{"compound": "CH3 adsorbed on the Rh(111) surface with 1.9 preadsorbed Cp ligands per nm²", "system": "A = 1.57 nm²", "method": "rev-vdW-DF2", "remark": "this method missed its lab check on clean surfaces", "adsorption energy E_ads (negative = bound) [eV]": -2.00}
{"compound": "(101)-oriented alpha-cristobalite SiO2 with 4.9 Q3 Si-OH surface sites per nm²", "system": "band of the O-H stretch of weakly hydrogen-bonded OH bonded to Si (the higher in wavenumber of 2 such; one mode per cell) at the reacting site after the step O-H* + BCl3 → O-BCl2* + HCl, simulation cell of 1.6 nm²", "method": "GGA-PBEsol", "remark": "the product may have lower forms", "bond length averaged over the stretching bonds [Å]": 0.978}
{"compound": "the reaction Al(N(CH3)2)2* → Al(N(CH3)2)* + N(CH3)2* on Al/Ru-terminated RuAl(110)", "method": "rev-vdW-DF2", "r(Al···N) of the scissile bond in the transition structure [Å]": 2.29, "ν‡ (magnitude of the imaginary frequency, fixed slab) [1/cm]": 123, "Bader charge on the adsorbate in the transition state (net) [e]": 0.44, "zero-point energy contribution to the forward activation barrier [eV]": 0.01}
{"compound": "distorted cubic TaN(100) without adsorbates", "system": "N atom (bonded to N, and to 2 Ta of the surface) of intact adsorbed N2, at a coverage of 0.65/nm²", "method": "r²SCAN+rVV10", "remark": "the thin slab distorts; the surface is metastable, as it has a lower form", "d(N–N) [Å]": 1.20, "shortest N–Ta_surf bond distance [Å]": 2.01, "longest N–Ta(surf) bond length [Å]": 2.29, "z − z(top heavy atom of the adsorbate-free surface) [Å]": 1.1}
{"compound": "WN", "space_group": "Pm-3m", "system": "Cl migration by the interstitial mechanism, at rest Cl takes a site of N and pushes that atom out", "method": "r²SCAN+rVV10 on rescaled r²SCAN geometries", "remark": "not checked against measurements; the lowest interstitial has a host atom off its site, which may take a high barrier to reach; in the undisturbed crystal it would dissolve less, bind to vacancies much more strongly and perhaps move faster; a lower path may have been missed", "activation barrier for 3D migration neglecting zero-point vibrational energy [eV]": 5.59, "energy barrier to diffusion in 3D with zero-point vibrational energy from r2SCAN [eV]": 5.57}
{"compound": "Ni(111) with its terrace covered by 1.2 Cl per nm²", "system": "etch step *Ni + *Cl → NiCl(g) (the Ni is an adatom, and takes Cl from the terrace), cell area 0.83 nm²", "method": "RPBE//r²SCAN+rVV10", "remark": "not checked against measurements", "reaction energy to the adsorbed products, before desorption [eV]": 0.03, "energy of reaction forming the adsorbed product, lowest-energy structure found [eV]": -0.18}
{"compound": "bare monoclinic HfO2(001)", "system": "ordered monolayer of the thiol C11H25NS (R-SH → RS* + H*, R = 11-aminoundecyl, H* on a surface anion), 2.53 molecules per nm², 2 per cell", "method": "rev-vdW-DF2", "remark": "this kind of calculation missed its lab check; such changes were mostly too negative; the surface may rebuild to a lower form", "work function change upon coating (vacuum level shift, no band bending) [eV]": -0.74}
{"compound": "B at the Σ5 (001) twist grain boundary in fcc Cu", "system": "0.64 nm² per solute atom", "method": "RPBE", "remark": "only its sign in r2SCAN was checked against measurements", "free-surface minus interface segregation energy per solute atom (Rice-Wang, negative = embrittling), with the most stable site on either fracture surface [eV]": 0.63}
{"compound": "Ni adatom on freestanding monolayer 2H-WS2 under 4% biaxial tensile strain", "method": "r²SCAN+rVV10", "ground-state charge for electron chemical potential at midgap [e]": 0.00}
{"compound": "cubic SrTiO3 (Pm-3m) with H on 4.17% of the O sites (2.1×10²¹ cm⁻³)", "system": "periodic array of neutral dopants, at the undoped r2SCAN lattice, no spin-orbit coupling", "method": "LAK on r²SCAN geometries", "remark": "not checked against measurements", "Fermi level position above the CBM (pristine host, same electron density, compensating jellium) [eV]": 0.221}
{"compound": "Ru(0001)-p(2×2)-O (θ = 1/4, hcp sites)", "system": "C atom (bonded to 2 H and 2 F) of intact adsorbed CH2F2, at a coverage of 0.99/nm²", "method": "RPBE ΔSCF on r²SCAN+rVV10 geometries", "remark": "not checked against measurements", "vacuum-referenced C 1s binding-energy shift (work function of the adsorbate-free surface added) vs. gas-phase CH2F2 (C bonded to 2 H and 2 F) [eV]": -2.03}
{"compound": "tetragonal germanium dioxide", "system": "Ta_{Ge}, net magnetization 0 μB (q = +1), 1 μB (q = 0)", "method": "HISS", "remark": "such barriers missed their lab check, and real ones can be far lower", "electron capture barrier E_b (classical, CCD, initial charge state q = +1) [eV]": 0.00, "non-radiative electron-capture barrier by Marcus theory, starting from charge state +1 [eV]": 0.00}
{"compound": "reaction 2 Ni(EtCp)2(g) + 3 AlI3(g) + 5/2 H2(g) → Ni2Al3(s) + 4 cyclo[C(CHCH3)CHCHCHCH](g) + 9 HI(g)", "method": "RPBE//rev-vdW-DF2", "remark": "this method missed its lab check, putting depositions too far uphill", "electronic energy of reaction [eV]": 7.17, "Gibbs reaction energy at 200 °C, all gases at 1 bar each [eV]": 2.66, "Gibbs reaction energy at 300 °C, all gases at 1 bar each [eV]": 1.89, "Gibbs reaction energy at 400 °C, all gases at 1 bar each [eV]": 1.11}
{"compound": "Ti5Si3 (pentatitanium trisilicide)", "space_group": "P6_3/mcm, #193", "system": "Ge_{Si}", "method": "RPBE on r²SCAN geometries", "remark": "not checked against measurements", "defect formation energy of dissolved Ge, chemical potentials fixed by bulk Ge and bulk Si [eV]": 0.23}
{"compound": "Si(100)-(2×1), with one F on each dimer atom", "system": "surface Si atom (bonded to F and 2 Si, and to O of the adsorbate; 1.4 Å below the adsorbate-free surface's top heavy atom) beside reacted hexafluoroacetylacetone (enol) (inserted into a surface Si-Si bond), coverage 0.85 per nm²", "method": "r²SCAN+rVV10", "remark": "other products may be lower", "d_Si-F [Å]": 1.60, "shortest Si–Si bond length [Å]": 2.34, "longest Si–Si bond length [Å]": 2.37, "substrate–adsorbate bond distance d(Si–O) [Å]": 1.64}
{"compound": "amorphous multicomponent oxide with In, Ga and Zn cations in a mole ratio of 1:2:1", "system": "O atom (neighbours Zn at 1.87 Å (which has 4 O), Ga at 1.90 Å (3 O), In at 2.04 Å (5 O); 3.27 Å from the defect) at an O vacancy (charge 0; the missing O was bonded to 2 Ga and 1 Zn; nearest metals Zn at 1.6 Å, Ga at 1.7 Å, Ga at 2.3 Å, Ga at 2.8 Å and Zn at 3.7 Å)", "method": "LAK ΔSCF on r²SCAN geometries", "remark": "not checked against measurements; a learned potential made the glass", "ΔE_B(O 1s) with respect to the pristine-film O average [eV]": -0.25}